LaPd6Si4 in P-6m2 | r²SCAN | R(450 nm) 47 % | R(550 nm) 44 % | R(633 nm) 48 % | R(650 nm) 50 %
Eu2(AsO4)(CO3) in P-1 | r²SCAN | shortest C–O distance 1.28 Å | shortest As–O distance 1.67 Å | shortest Eu–O distance 2.42 Å
C14H9F3N3 in P-1 | r2SCAN+rVV10 shifted to the HSE06 gap | refractive index in the long-wavelength limit 1.81 | high-frequency dielectric constant 3.27 | index of refraction at 589 nm 1.88 | long-wavelength birefringence 0.386 | optical anisotropy Δn (589 nm) 0.478 | optical absorption edge at 1 μm⁻¹ (direct transitions only) 1.64 eV
LiPr4Ge4 in Pnma | r²SCAN | Pr-5d N(E_F) per eV per Pr atom 0.74 | Ge-4s N(E_F) per eV per Ge atom 0.006 | Ge-4p N(E_F) per eV per Ge atom 0.14
La2Ni16In in R3m | r²SCAN | average Bader volume per La atom 18.9 Å^3 | average Bader volume per Ni atom 12.3 Å^3 | average Bader volume per In atom 14.5 Å^3
KTlUBr6 in P-31c | r2SCAN+U | unsigned on-site spin magnetic moment (U, w/ SOC) 1.85 Bohr magnetons | total spin moment (SOC included) 1.90 μB per formula unit
Sr2PtIrO6 in C2/m | r²SCAN | CBM effective mass 7.40 mₑ
CaYAgTe2Se in Cmcm | HSE | calculated bandgap energy 1.49 eV
(NO2)TaF6 in Cmmm | r2SCAN+rVV10 | formation enthalpy -2.38 eV atom⁻¹
PdPt3Ga in Cmcm | r²SCAN | electric field gradient V_zz at Pd -4.48 ×10²¹ V/m² | EFG asymmetry (Pd) 0.57 | abs(C_Q) for Pd 71.6 MHz | highest NQR transition frequency for Pd 20.3 MHz | electric field gradient V_zz at Ga 2.46 ×10²¹ V/m² | EFG asymmetry (Ga) 0.27
C17H13N3OS in P21/m | r2SCAN+rVV10 | electric field gradient V_zz at O 15.3 ×10²¹ V/m² | EFG asymmetry (O) 0.64 | abs(C_Q) for O 9.45 MHz | highest NQR transition frequency for O 2.65 MHz | electric field gradient V_zz at S 18.2 ×10²¹ V/m² | EFG asymmetry (S) 0.83
(SCl3)(AsF6) in P212121 | r2SCAN+rVV10 | electron DOS mass m_de 13 mₑ | N_C (300 K) 1.1e+21 cm^-3 | energy distance from the lowest conduction band to the next 0.00 eV | effective hole mass 16 mₑ | m_h* (DOS) 14 mₑ | effective valence band density of states (300 K) 1.3e+21 cm^-3
Au4Bi in Imma | r²SCAN | interband imaginary permittivity ε″ at 3 eV 13 | interband imaginary permittivity ε″ at 5 eV 5.7
KLiSiP2 in C2/m | r2SCAN shifted to the HSE06 gap | RI at 589 nm (along b) 2.58 | index of refraction at 36° to the a-axis for a wavelength of 589 nm 2.58 | principal refractive index at 589 nm (axis inclined 45° to c) 2.75
Sr2ZnPtO6 in I4/m | r²SCAN | ρλ product along the least favorable axis 38.4 ×10⁻¹⁶ Ω m² | spin polarisation of the current -100 %
Ra2Cu2AmNbO8 in P4/mmm | r²SCAN | formation enthalpy -2.46 eV atom⁻¹
C12H10Br2O3 in P-1 | r2SCAN+rVV10 | formation enthalpy -0.14 eV atom⁻¹
Ca2LaCu2GaO7 in Ima2 | r2SCAN+U | abs(C_Q) for La 65.9 MHz | highest NQR transition frequency for La 14.1 MHz | electric field gradient V_zz at Cu -13.5 ×10²¹ V/m² | EFG asymmetry (Cu) 0.05 | abs(C_Q) for Cu 72.0 MHz | highest NQR transition frequency for Cu 36.0 MHz
Y(HCO2)3 in R3m | r2SCAN + spin-orbit coupling | spin splitting ΔE_VB 0.00 meV | conduction-electron spin splitting 0.00 meV
Ni6Si2B in P-62m | r²SCAN | ρλ product along the least favorable axis 15.7 ×10⁻¹⁶ Ω m²
SrCO3 in P21/m | r²SCAN | bulk modulus B_0 63 GPa; vs experiment: SrCO3 (strontianite (aragonite type), Pnma): bulk modulus = 59 GPa (single crystal, 298 K, adiabatic, aggregate from single-crystal stiffnesses, Brillouin spectroscopy)
RhAu2Zn6 in C2/m | r²SCAN | Rh-4d N(E_F) per eV per Rh atom 0.42 | Au-5d N(E_F) per eV per Au atom 0.043 | Zn-3d N(E_F) per eV per Zn atom 0.006
Tb2RhSi3 in P63/mmc | r²SCAN | Tb 5d orbital occupancy per atom 2.2 | normalized first moment of the occupied Tb 5d projected density of states about E_F -2.71 eV | Rh 4d orbital occupancy per atom 8.4 | normalized first moment of the occupied Rh 4d projected density of states about E_F -2.77 eV | Si 3p orbital occupancy per atom 2.9 | normalized first moment of the occupied Si 3p projected density of states about E_F -3.47 eV
Au7Ga3 in P63mc | r²SCAN | formation enthalpy -0.11 eV atom⁻¹